Simulation summary

| Formula | Case | Method | Remark | Result |
|---|---|---|---|---|
| F-terminated Si0.5Ge0.5(100)-(2×1) with one F per dimer atom | etch step (*Si)GeF3 + HF(g) → *SiH + GeF4(g) (HF breaking the last Ge-Si back bond; once the site has reacted with 2 F2), at the Ge that starts bonded to F at 1.70, F at 1.76, F at 1.76, F at 2.27 and Si at 2.37 Å, whose 2.37 Å bond breaks, 1.22 nm² cell | r²SCAN+rVV10 | one random arrangement of the alloy | Δμ_⊥ per cell (initial surface → TS, outward positive) 0.01 e Å; partial atomic charge (Hirshfeld) of the reacting Si in the transition structure -0.02 e; partial atomic charge (Hirshfeld) of the reacting Ge in the transition structure 0.58 e; partial atomic charge (Hirshfeld) of the reacting F in the transition structure -0.11 e; partial atomic charge (Hirshfeld) of the reacting H in the transition structure 0.04 e |
| amorphous InGaZnO4 with 6.9 OH per nm² | band of the symmetric C-H stretch of CH2 bonded to C and Zn (one mode per cell) at the reacting site after the step O-H* + ZnEt2 → O-ZnEt* + C2H6, 1.2 nm² cell | DFT (PBEsol) | not checked against measurements; one small patch, and a learned potential made the glass; the product may have lower forms | IR band intensity per simulation cell (electric field along the surface normal) 5.9 km/mol |